Calculated properties

Compound, Space group, System, Theory, Remark, Result
Ag8In8NTe15, "C2, no. 5", -, DFT (r2SCAN), -, elastic shear modulus 12 GPa; tensile modulus 33 GPa
InAlTe3, "Cc, no. 9", -, DFT (r2SCAN), -, B0 24 GPa
LiCu2PS4, "I-42m, no. 121", -, hybrid DFT (HSE06), -, computed Eg^dir 2.86 eV
BiZn15V16O48, P1, -, r2SCAN+U, -, volume 10.9 Å^3/atom
Ca3Mg7Sn4, "C2/m, no. 12", -, DFT (r2SCAN), -, E_form of the lowest-energy stoichiometric antisite pair 1.19 eV
MnFe6Co5, "Cmmm, no. 65", -, DFT (r2SCAN), -, largest local moment 3.08 μ_B; magnetisation μ0M 2.47 T; modulus of the electron spin polarization P(EF) 45 %; E(lowest non-FM order) − E(FM) 58 meV per magnetic atom
NiRhAl2, "P4/mmm, no. 123", "(101) facet, ISPIN = 1", DFT (r2SCAN), -, surface energy σ 2.24 J/m²
CsSc2Br6, "C2/m, no. 12", -, hybrid DFT (HSE06), -, computed Eg^dir 1.58 eV
Mg4Ga2N, "I4_1/amd, no. 141", -, DFT (r2SCAN), -, calculated density 3.69 g/cm3; E_hull (compound itself excluded from the hull) -2 meV per atom; cohesive energy per atom 2.91 eV/atom; density of states at the Fermi level 0.11 per eV per atom
SrH(OH), "P4/nmm, no. 129", -, hybrid DFT (HSE06), -, volume 11.5 Å^3/atom
Pd3PtAl3Si, "R3, no. 146", -, DFT (r2SCAN), -, volume 14.3 Å^3/atom
HfFeGe, "P-62m, no. 189", -, DFT (r2SCAN), -, average vacancy-set energy 1.89 eV
ordered FeGe0.5Si0.5, "P4/mmm, no. 123", "(103) facet, ISPIN = 1", DFT (r2SCAN), -, work function 4.75 eV
Y4Sb3Se, "Cmmm, no. 65", (010) facet, DFT (r2SCAN), -, surface energy σ 0.59 J/m²
MgHg2, "I4/mmm, no. 139", -, DFT (r2SCAN), -, calculated density 10.84 g/cm3; E_hull (compound itself excluded from the hull) 19 meV per atom; cohesive energy per atom 1.01 eV/atom; density of states at the Fermi level 0.25 per eV per atom
Ag8Cd3HfGe4Te12Se4, "Cm, no. 8", -, r2SCAN+rVV10, -, volume 30.4 Å^3/atom
Sc5Si4, "Pnma, no. 62", (010) facet, DFT (r2SCAN), -, work function 4.82 eV
HfZr2Mn8Al, Cm, (010) surface, DFT (r2SCAN), -, surface energy σ 1.81 J/m²
BaCu2O2, I41/amd, -, hybrid DFT (HSE06), -, net magnetization 0.00 μB/atom
Y11Mg9Co4, "Cmmm, no. 65", -, DFT (r2SCAN), the magnetic order is undecided, largest local moment 1.51 μ_B; magnetisation μ0M 0.04 T; modulus of the electron spin polarization P(EF) 6 %; E(lowest non-FM order) − E(FM) 0.0 meV per magnetic atom
ordered Zr0.5Ti0.5N, "R-3m, no. 166", "(10-14) facet, sites: 1", "RPA, on RPBE's structures", -, F adsorption energy (RPA) -2.12 eV
CdZnAsBr, "Pmma, no. 51", -, DFT (r2SCAN), -, net magnetization 0.00 μB/atom
ZnNi9O10, P-1, -, r2SCAN+U+rVV10, -, net magnetization 0.10 μB/atom
AgCd2InS4, "Cm, no. 8", -, r2SCAN+rVV10, -, calculated density 4.85 g/cm3; E_hull (compound itself excluded from the hull) 27 meV per atom; cohesive energy per atom 3.23 eV/atom